crystal, system, functional, remark, quadrupole coupling C_Q of ¹¹⁵In [MHz]
amorphous InGaZnO4 generated with a cooling rate of 270 K/ps, "In atom (bonded to 6 O at 2.12 to 2.32 Å), defect-free, quenched sample 2", LAK on r2SCAN geometries, "such values missed their lab check, which had only other elements; a learned potential made the glass", -142